Computed values

formula & symmetry & case & method & result \\
\hline
K$_4$H$_3$(BH$_4$) & R3m, rhombohedral & - & DD-RSH-CAM & calculated excess of the smallest direct bandgap over the fundamental bandgap at the DD-RSH-CAM level 0.09 eV \\
CsAgMnF$_6$ & Imma, orthorhombic & - & r²SCANh & net magnetic moment μ 0.33 μB per atom \\
CeV$_2$B$_6$ & Immm, orthorhombic & nonmagnetic calculation & PBE & calculated energy gap 0.00 eV \\
Cs$_2$PbZnF$_6$ & Fm$\bar{3}$m, cubic & - & HSE06 & cell volume per atom 18.6 Å³/atom \\